DFT results

CaZnIn in No. 62, neutral vacant Ca site, 24-atom cell, from the pure elements / r²SCAN+SOC (remark: doubtful: it includes the strain energy of another functional's geometry) / formation energy 2.41 eV
lanthanum(III) tungstate in No. 15, Ru substituting for W (4-fold site), 1 in 6 / TM / calculated gap between filled and empty levels 0.909 eV
Mg9Si5 in No. 176, Au substituting for Si (site 3 of 3), 1 in 10 / TM (remark: doubtful: it includes the strain energy of another functional's geometry) / substitution energy -0.26 eV
Hf2NbVN4 in No. 8, neutral vacant N site (next to 4 Hf, 1 Nb and 1 V), 32-atom cell, from the pure elements / r2SCAN (remark: doubtful) / formation energy 3.46 eV
La3Pt9AlB2 in P-3m1, Lu substituting for La (6-fold site), 1 in 6 / r²SCAN+SOC (remark: doubtful: it includes the strain energy of another functional's geometry) / substitution energy 0.26 eV
Pt7Ni in No. 225, Co substituting for Ni, 1 in 4 / HSE06 (remark: doubtful: the cells may be in different spin or electronic states, so their differences needn't come from the stated change) / density of states within about 0.4 eV of the Fermi level 0.613 states/eV per atom / spin polarisation near the Fermi level -30.08 % / net spin moment of the cell 18.19 μB / largest spin moment on one atom 2.511 μB
HgTeSe2, Sb substituting for Se in a sheet, 1 in 24 / HSE06 (remark: doubtful) / ionization potential 5.88 eV
Mn2TiS4 in No. 12 / BEEF-vdW / density of states within about 0.2 eV of the Fermi level 0.641 states/eV per atom / spin polarisation near the Fermi level -6.39 % / largest spin moment on one atom 2.590 μB
Cr2SbTe6 in No. 162, (11-20) surface plane, 3.5 Å film / HSE06 (remark: not the ground state; doubtful) / spin polarisation near the Fermi level 99.35 %
InGa4AsSb4 in No. 8, neutral vacant Ga site (site 1 of 4), 30-atom cell, from the pure elements / LDA (remark: doubtful: it includes the strain energy of another functional's geometry) / formation energy 2.22 eV
In2Ga6Se7S in No. 156, neutral Ga-on-In antisite (site 1 of 2), 48-atom cell / LDA / calculated widest gap near the Fermi level 0.534 eV / calculated gap between filled and empty levels 0.534 eV
Fe2CoPt3, (010) slab, about 11 Å thick ({110} on the underlying tetragonal axes) / mBEEF / density of states within about 0.2 eV of the Fermi level 0.652 states/eV per atom / spin polarisation near the Fermi level -55.88 % / largest spin moment on one atom 3.310 μB
SnPSe3 in No. 14, Bi substituting for Se (site 2 of 3), 1 in 24 / PBEsol / substitution energy 1.05 eV
ordered Ta0.75Nb0.25Co2 in No. 115, neutral vacant Ta site (next to 12 Co, 2 Nb and 2 Ta), 24-atom cell, from the pure elements / PET-OMat-S (machine-learned potential) / formation energy 2.43 eV
TaNbN2 in P-62m / PBEsol / formation energy -1.33 eV per atom
ScCo4Sn2Ge4 in No. 121, (0 0 1) surface plane, 12.4 Å film / r²SCAN+rVV10 / density of states within about 0.2 eV of the Fermi level 0.554 states/eV per atom
BaMg2P2O8 in No. 147, (10-11) surface plane, 12.0 Å film / HSE06 / ionization potential 7.42 eV
In4Al4N2As5P in No. 8 / PBEsol / density of states within about 0.4 eV of the Fermi level 0.160 states/eV per atom / energy of mixing from In2Al2NAs3 and In2Al2NP3 in the Amm2 structure 3.152 meV/atom
FrLuS2 in P63/mmc / r²SCAN+SOC / calculated smallest direct gap 2.842 eV
In7P2Sb5 in No. 1, neutral vacant In site (site 2 of 7), 28-atom cell, from the pure elements / PET-MAD-S 1.6 (machine-learned potential) / formation energy 2.93 eV
BaPd2InAl in P4/nmm, (100) surface, 9.1 Å film / mBEEF / density of states within about 0.2 eV of the Fermi level 0.590 states/eV per atom
Ni3CuAl2 in P4/mmm / PBEsol / volume 11.4 Å³ per atom
MgZn2Te3 in P21, Ca substituting for Mg, 1 in 4 / DD-r²SCANH / calculated widest gap near the Fermi level 2.839 eV / calculated gap between filled and empty levels 2.839 eV
CrRh3 in No. 187, (11-20) surface plane, 5.3 Å film / r²SCAN+rVV10 (remark: doubtful: it includes the strain energy of another functional's geometry) / surface energy 3.19 J/m²
Co3PtAl4 in No. 123, Si substituting for Al, 1 in 16 / SevenNet-0 (machine-learned potential) (remark: doubtful: it relaxed to a cell whose proportions differ from the given one's by over 8%) / substitution energy 0.26 eV
ZrSnGeSiO8 in No. 6 / QSGW / calculated band gap 4.72 eV
YCd2BiO6 in R3, Ti substituting for Bi, 1 in 4 / r2SCAN / substitution energy -5.01 eV
FeCoSi in No. 62, Ga substituting for Si, 12.5% Ga / PBEsol / density of states within about 0.4 eV of the Fermi level 1.055 states/eV per atom / spin polarisation near the Fermi level -32.81 % / net spin moment of the cell 17.18 μB / largest spin moment on one atom 2.075 μB
Cs2MgSnTe4 in No. 121, (1 0 0) surface plane, 4.5 Å film / N12-SX / calculated smallest direct gap 2.438 eV
strontium zirconium oxide in No. 12, neutral vacant Sr site, 40-atom cell / r2SCAN / net spin moment of the cell 2.006 μB / largest spin moment on one atom 0.488 μB
AgNCO in No. 11, Ge substituting for C, 1 in 8 / rVV10 / calculated widest gap near the Fermi level 1.655 eV / calculated gap between filled and empty levels 1.655 eV
In3GaSeS3 in No. 6, Pb substituting for In (next to 1 In and 3 S), 1 in 12 / HSE06 (remark: doubtful: it includes the strain energy of another functional's geometry) / substitution energy 1.53 eV